Calculated properties

Task: estimate the HSE06 on r²SCAN geometries result for K_i in amorphous HfSiO₄ (midgap Fermi level) (remark: not checked against measurements; a learned potential made the glass).
Answer: charge state with the lowest formation energy 1 e

Task: estimate the result of a mean-field microkinetic model on rev-vdW-DF2 (worse than guessing on published processes) for thermal ALD of Cu on Cu(111) from [Cu(Me-amd)]2, then HCOOH (doses: 10 Pa for 2 s then 100 Pa for 10 s, with 5 s purges, Me-amd: N,N'-dimethylacetamidinate) (remark: this model missed its lab check; the precursor already loosens a ligand as it lands; the model has no sink for the precursor's carbon, so any that stays limits growth; unlimited, CVD-like growth from an endless supply of gas).
Answer: net Cu deposition per ALD cycle at 200 °C 280 atoms/nm² and net Cu deposition per ALD cycle at 300 °C 27000 atoms/nm²

Q: What does DLPNO-CCSD(T)/CBS//B3LYP-D4 plus ωB97M-V/SMD solvation with no outer waters give for the aqueous equilibrium [Ru(C2H8N2)(H2O)4]²⁺ + C2H8N2 ⇌ [Ru(C2H8N2)2(H2O)2]²⁺ + 2 H2O (ligand, in any protonation state: ethylenediamine) (remark: the same calculation in ωB97M-V/SMD missed its lab check; the method's mean absolute error on like measurements is 9.5 log units)?
A: The log₁₀ K_bind (25 °C) is 22.2.

Task: estimate the HSE06 on r²SCAN geometries result for an O atom (bonded to 2 Ga and 1 Zn at 1.83 to 1.93 Å) in In-Ga-Zn oxide (amorphous, 1:4:1 metal atomic ratio) (defect-free, melt-quenched sample 6) (remark: such values missed their lab check; a learned potential made the glass).
Answer: ¹⁷O C_Q 6.07 MHz

Q: What does HSE06-D3(BJ)//r²SCAN+rVV10 give for the reaction O-H* + (O)2SiH2* → (O)3SiH* + H2 (later ligand exchange; following O-H* + SiH2Cl2 → O-SiH2Cl* + HCl and then O-H* + O-SiH2Cl* → (O)2SiH2* + HCl; the grafted Si is bonded to two O of the surface) on hydroxylated α-Al2O3(0001), with 15.3 bridging OH per nm² (1.37 nm² cell)?
A: The computed thin-slab band gap with surface states for the starting surface is 5.87 eV, the highest occupied level of the slab relative to the vacuum level before the reaction is -6.71 eV, the energy of the slab's lowest unoccupied state relative to the vacuum level before reaction is -0.84 eV, the computed band gap of the thin slab at the transition state (surface states included) is 5.05 eV, the computed HOMO–LUMO gap of the thin slab after reaction (including surface states, any gaseous by-product removed) is 6.17 eV and the ε_HOMO of the product slab relative to the vacuum level after removal of any volatile product is -6.88 eV.

Q: What does DD-PBE0 on HSE06 geometries give for Ti(Hf) in tetragonal HfSiO₄ [I4₁/amd] (charge -2, spin 1, about Cs symmetry, nucleus: Ti with 8 O at 2.12 to 2.71 Å, part of the defect and with the most spin) (remark: transition-metal guests' couplings missed their lab check; the orbital term is left out, and may be large)?
A: The dipolar hyperfine constant T for ⁴⁷Ti (A∥ = a_iso + 2T) is -4.75 MHz.

Task: estimate the rev-vdW-DF2 result for the elementary step CH₃NH₂* + * → CH₂NH₂* + H* on Pt(111) (remark: this method missed its lab check).
Answer: activation barrier relative to the adsorbed reactant 1.07 eV and TS energy vs. gas-phase reactant -0.37 eV

Task: estimate the PBEsol on HSE06 geometries result for the Li(Mg)–Na(Mg) center in periclase (MgO) (charge -1, spin 1/2, about Cs symmetry, nucleus: Na with 6 O at 2.20 to 2.26 Å, part of the defect, 2.26 Å from the atom with the most spin) (remark: HSE06, which gave the structure, may spread the hole too far).
Answer: ²³Na nuclear quadrupole coupling constant 1.08 MHz and local spin population from Voronoi analysis 0.001 electrons

Q: What does r²SCAN ΔSCF on r²SCAN+rVV10 geometries give for a C atom (in C4HF6; bonded to H, F and 2 C) of reacted hexafluorobutadiene (turned into C4HF6 (with H from the slab, on Hf and O)) on OH-terminated m-HfO₂(001) (7.6 bridging OH nm⁻²) (surface coverage 0.95 nm⁻²) (remark: not checked against measurements; other products may be lower)?
A: The C 1s BE shift referenced to C bonded to 2 C and F in gas-phase C₄F₆ is -1.22 eV, the initial-state part of the C 1s shift (relative to C bonded to 2 C and F in gaseous C4F6) is 0.01 eV and the final-state (screening) part of the C 1s shift (relative to C bonded to 2 C and F in gaseous C4F6) is -1.23 eV.

Task: estimate the rev-vdW-DF2 result for an adlayer of Cp on Al/Cu-terminated θ-CuAl2(101) (simulation cell of 1.41 nm² in the surface plane) (remark: the surface itself rearranges).
Answer: eΦ at an adsorbate coverage of 5.0 per nm² 4.28 eV and mean Bader charge per adsorbate at 5.0 per nm² -0.63 e

Q: What does B3LYP-D4/C-PCM give for TS1 along the solution-phase (water) Si-Si bond-cleavage path of Si(SiH₃)(OH)₂-SiH₃, a Si cluster model, by the F⁻ ion (4 further explicit waters, etchant at 1 mol/L, associative path; at this point: Si-F forms)?
A: The Si–Si_LG distance (LG: leaving group) is 2.347 angstrom, the magnitude of the imaginary wavenumber is 34 cm^-1, the d(Si–F) of the forming bond is 2.438 angstrom and the angle of the bond being formed to the leaving-group bond is 75 deg.

Q: What does r²SCAN-D4/SMD//B3LYP-D4 with 12 explicit outer waters give for Cd(C₂H₃O₂)(H₂O)₅+ + C₂H₃O₂- = Cd(C₂H₃O₂)₂(H₂O)₃ + 2 H₂O (in aqueous solution) (ligand, in any protonation state: acetate) (remark: the same calculation in ωB97M-V/SMD missed its lab check; the method's mean absolute error on like measurements is 2.9 log units)?
A: The log₁₀ K_bind (25 °C) is 3.9.